Simulation summary

## Ba2FeSbS5 (Pnma), (010) surface, ending in Ba over S
r²SCAN+rVV10 results
average surface stress (fxx + fyy)/2 (positive in tension): 0.0 N/m

## La2NiRh2(0 0 1) slab (Cmce, no. 64), top layer a half-occupied layer of Ni, then La
r²SCAN results
average surface stress (fxx + fyy)/2 (positive in tension): 2.0 N/m

## Ba4O3(1 0 0) slab (P-43m, no. 215), top layer a half-occupied layer of O, then 2 Ba
r²SCAN+rVV10 results
average surface stress (fxx + fyy)/2 (positive in tension): -0.4 N/m

## orthorhombic Ti3Sn(0 0 1) slab, top layer Ti3Sn, then Ti3Sn
r²SCAN results
average surface stress (fxx + fyy)/2 (positive in tension): 1.7 N/m

## Mn2Fe(0 0 1) slab (C2/c, no. 15), top layer Mn2Fe, then Mn2Fe
r²SCAN results
average surface stress (fxx + fyy)/2 (positive in tension): 0.0 N/m

## YbRh (Pm-3m), (100) surface, ending in half a plane of Yb over Rh
r²SCAN results
average surface stress (fxx + fyy)/2 (positive in tension): 2.7 N/m

## AlCrTaO6(1 0 0) slab (P4_2nm, no. 102), top layer 3 O, then AlCrTa
r²SCAN results
average surface stress (fxx + fyy)/2 (positive in tension): -1.0 N/m

## ZrAuIn(1 1 0) slab (F-43m, no. 216), top layer ZrAuIn, then ZrAuIn
r²SCAN results
average surface stress (fxx + fyy)/2 (positive in tension): 0.4 N/m

## K3(CO3)F(10-14) slab (R-3c, no. 167), top layer K, then O
r²SCAN results
average surface stress (fxx + fyy)/2 (positive in tension): 0.1 N/m

## Y2Rh2In3 (C2/m), (31-1) surface, ending in Rh over Y
r²SCAN results
average surface stress (fxx + fyy)/2 (positive in tension): 1.2 N/m

## SrCaCuSi3(0 0 1) slab (Fmmm, no. 69), top layer a half-occupied layer of Sr, then 2 Si
r²SCAN results
average surface stress (fxx + fyy)/2 (positive in tension): 0.5 N/m

## Y3GaN(1 1 0) slab (Pm-3m, no. 221), top layer a half-occupied layer of Y, then YGaN
r²SCAN results
average surface stress (fxx + fyy)/2 (positive in tension): 2.1 N/m